Computed values

isolated neutral Na–Rh diatomic system, head-on approach along the lowest potential curve found, at the stated c.m. energy by scalar-relativistic PBE0 (remark: not checked against measurements) => distance of closest approach r_0 at E = 1 eV 1.923 Å, distance of closest approach r_0 at E = 3 eV 1.732 Å, distance of closest approach r_0 at E = 10 eV 1.459 Å, distance of closest approach r_0 at E = 30 eV 1.215 Å, distance of closest approach r_0 at E = 100 eV 0.953 Å, distance of closest approach r_0 at E = 300 eV 0.713 Å
Ge dangling bond bonded to two O atoms and one Ge atom near the interface between GeO2 and Ge(001) in model 2, depth in a-GeO2 = 1.2 Å, relative to interface 1 by HISS (remark: one site in one model; the same calculation in HSE06 missed its lab check) => Fermi energy relative to the Ge VBM at which charge states +1 and -1 are equally stable 0.70 eV
elementary step CH2CHCHCH* + O* → CH2CHCHC* + OH* on Ru(10-11) by r²SCAN+rVV10//rev-vdW-DF2 (remark: the same calculation in rev-vdW-DF2 missed its lab check) => E_a relative to separately adsorbed reactants 1.24 eV
the reaction TiBr2* + H* → TiBr* + HBr* on Al-terminated γ-TiAl(110) by r²SCAN+rVV10//rev-vdW-DF2 (remark: the same calculation in rev-vdW-DF2 missed its lab check; the energy of spin polarization is rev-vdW-DF2's; the slab's lower magnetic state isn't used) => E_a relative to separately adsorbed reactants 2.73 eV
α-Al2O3, complex formed by a Mg-on-Al substitution and H at an interstitial site (Mg_Al–H_i), charge +2, spin 1, about C1 symmetry, nucleus: Al with 6 O at 1.83 to 2.00 Å, 3.26 Å from the atom with the most spin by r²SCAN on HSE06 geometries => e²qQ/h of ²⁷Al -2.36 MHz, ∫(ρ↑ − ρ↓) dV over the atom's Voronoi cell -0.008 electrons
isolated neutral Cs–Ir diatomic system, lowest electronic state found, unrestricted calculation by scalar-relativistic ωB97M-V (remark: unlike r2SCAN's) => number of spin-up minus spin-down electrons with the atoms 2.2 Å apart 0.00
K atom inserted into amorphous Si3N4, total charge +1, sample mean over the set of cells by r2SCAN (remark: not checked against measurements; a learned potential made the glass; a saddle is unconfirmed; the guest binds to a flaw of the glass in some cells; a lower path may be missing) => migration barrier over 10 Å from the lowest-energy site 5.62 eV
epitaxial Ag strained to the in-plane lattice of Pd(111) by r²SCAN+rVV10 (remark: this method missed its lab check on wetting; the program warned about an electronic state; the slab's magnetism may be an artefact) => differential formation energy per atom of monolayer 2 (reference: unstrained bulk metal) 0.01 eV, differential formation energy per atom of monolayer 3 (reference: unstrained bulk metal) 0.07 eV
RuCl2 adsorbed on Ru/Si-terminated CsCl-type RuSi(110) by rev-vdW-DF2 => Bader charge on the adsorbate (net) -1.15 e, ΔΦ upon adsorption (1 adsorbate per 0.97 nm²) 0.18 eV, highest harmonic vibrational frequency of the adsorbate 330 cm^-1
bare W(110), reaction Mo(PhEt)2 → C16H19Mo* + H* (by C-H scission; Mo(PhEt)2 = bis(ethylbenzene)molybdenum) at a full inhibitor layer of butanethiol (bound by BuSH → C4H9* + S* + ½ H2; 2.7 per nm²), less one molecule per cell,, 1.48 nm² cell, gas at 10 Pa by transition-state theory on r²SCAN+rVV10 (remark: not checked against measurements; a structure isn't fully relaxed; assumes that the H is carried off; with estimated vibrations) => log10 of the site-normalised net rate (s⁻¹) at 150 °C, parallel reactions not considered 4.2, log10 of the site-normalised net rate (s⁻¹) at 250 °C, parallel reactions not considered 4.1, log10 of the site-normalised net rate (s⁻¹) at 350 °C, parallel reactions not considered 4.1
decomposition of adsorbed Ta(NH)F4 to adsorbed TaNF4 and adsorbed H on the nitrogen-terminated (10-11) face of ε-TaN by harmonic transition-state theory on RPBE//rev-vdW-DF2 => lg(k_fwd/s⁻¹) at 200 °C 2.6, lg(k_fwd/s⁻¹) at 300 °C 4.5, lg(k_fwd/s⁻¹) at 400 °C 5.9, log₁₀(k_−1/s⁻¹), reverse step, per site with θ = 1 for each reacting adsorbate, T = 300 °C -4.7
aqueous cleavage of the Si-O bond of SiF2-O in the ring SiF2O(SiH2O)3 (a cluster model of SiO2) by F⁻, 3 extra explicit H2O, [etchant] = 1 M, associative pathway by r²SCAN-D4/SMD//B3LYP-D4 (remark: this method missed its lab check) => G_rel of the reactant complex (RC) at 25 °C, with the infinitely separated reactants set to zero 14.2 kJ/mol, Gibbs energy change from the separated reactants to the first intermediate (adduct) at 25 °C -17.4 kJ/mol, Gibbs free energy change ΔG on going from the separated reactants to the second TS (Si–O bond formation) at 25 °C 1.6 kJ/mol, ΔG of the second intermediate vs. separated reactants (adduct, 25 °C) -8.2 kJ/mol, ΔG(TS3, 3 H transfers) vs. separated reactants at 25 °C 20.1 kJ/mol, ΔG(separated reactants → adduct IM3) at 25 °C 14.9 kJ/mol